DFT results

cubic GaAs, point defect Ag_Ga, charge -1, spin 1/2, about C1 symmetry, nucleus: As with 3 Ga at 2.42 to 2.44 Å and 1 Ag at 2.55 Å, with the most spin | PBEsol on HSE06 geometries (remark: sensitive to the k-mesh; the isotropic part lacks core polarization; in a test radical the isotropic part was over 25% off the all-electron value) | ⁷⁵As isotropic hyperfine coupling constant a_iso: 93.6 MHz | ⁷⁵As anisotropic hyperfine constant b (A∥ = a + 2b): 70.2 MHz